First-principles data

At the transition-state theory on HSE06-D3(BJ)//r2SCAN+rVV10 level, Co(CO)3(NO) adsorbed on SiOCH model surface of methylated a-SiO2 (2.8 Si-CH3/nm², 1.4 OH/nm²) (A = 1.45 nm² per cell) (remark: not checked against measurements; its electronic state is in doubt; one patch of a glass that a learned potential made; the slab may have a lower form) shows a Arrhenius activation energy of molecular desorption (250 °C) of 0.46 eV, a log10 of the rate constant of molecular desorption in s⁻¹ (150 °C) of 11.4 and a log10 of the rate constant of molecular desorption in s⁻¹ (250 °C) of 12.5.